Computed values

When a neutral silicon-site vacancy (V<sub>Si</sub>) (site 1 of 4) in ordered Hf<sub>0.25</sub>Ti<sub>0.75</sub>Si [Pm] (relative to the pure elements, supercell of 32 atoms) is calculated with DFT (PBE) (remark: doubtful: it includes the strain energy of another functional's geometry), the defect formation energy is 2.6 eV.

We ran r2SCAN meta-GGA on a neutral Ti-on-Si antisite in Ti2SiGe [Pmmm] (under -1.2% of biaxial strain in the (100) plane (on the ordered crystal's own axes), 32-atom cell, from the pure elements) (remark: doubtful: it includes the strain energy of another functional's geometry) and found that its defect formation energy is 0.5 eV.

When neutral interstitial oxygen (O<sub>i</sub>) in ordered Ba<sub>0.5</sub>Sr<sub>0.5</sub>TiO<sub>3</sub> [I4mm] (relative to the pure elements, supercell of 30 atoms) is calculated with DFT (PBEsol), the defect formation energy is 1.7 eV.

When a neutral Ti-on-Si antisite (site 3 of 4) in TiTaSi4 [Amm2] (30-atom cell, from the pure elements) is calculated with rev-vdW-DF2 (remark: doubtful: it includes the strain energy of another functional's geometry), the defect formation energy is 0.4 eV.

When neutral interstitial arsenic (As<sub>i</sub>) in gallium arsenide (GaAs) [R-3m] (As-rich case, periodic cell with 28 atoms) is calculated with MACE-MPA-0 (machine-learned potential), the defect formation energy is 1.9 eV.

When a neutral Zr-on-Ti antisite (site 1 of 2) in ZrTi4N5 [C2/m] (30-atom cell, from the pure elements) is calculated with DFT (PBE) (remark: doubtful: it includes the strain energy of another functional's geometry), the defect formation energy is 0.4 eV.

When neutral gallium on the indium site (Ga<sub>In</sub>) (site 3 of 3) in AlGa<sub>2</sub>In<sub>3</sub>P<sub>6</sub> [P3m1] (relative to the pure elements, supercell of 36 atoms) is calculated with PBE+D3(BJ) (remark: doubtful: it includes the strain energy of another functional's geometry), the defect formation energy is -0.4 eV.

When a neutral indium-site vacancy (V<sub>In</sub>) in corundum-type indium oxide [R-3c] (O-rich case, periodic cell with 30 atoms) is calculated with PBEsol+D3 (remark: doubtful: it includes the strain energy of another functional's geometry), the defect formation energy is 4.8 eV.

When a neutral oxygen-site vacancy (V<sub>O</sub>) (site 3 of 4) in ordered Hf<sub>0.25</sub>Ti<sub>0.75</sub>O<sub>2</sub> [P-4m2] (relative to the pure elements, supercell of 48 atoms) is calculated with SevenNet-0 (machine-learned potential), the defect formation energy is 5.1 eV.

When a neutral tellurium-site vacancy (V<sub>Te</sub>) in ordered PbTe<sub>0.5</sub>S<sub>0.5</sub> [R-3m] (relative to the pure elements, supercell of 28 atoms) is calculated with MACE-MPA-0 (machine-learned potential), the defect formation energy is 1.6 eV.

When a neutral H interstitial in B2PAs [P-4m2] (32-atom cell, from the pure elements) is calculated with SevenNet-l3i5 (machine-learned potential), the defect formation energy is 0.9 eV.

When neutral silicon on the germanium site (Si<sub>Ge</sub>) in ordered Ge<sub>0.125</sub>Si<sub>0.875</sub> [R3] (Ge-rich case, periodic cell with 32 atoms) is calculated with r2SCAN meta-GGA (remark: doubtful: it includes the strain energy of another functional's geometry), the defect formation energy is -0.3 eV.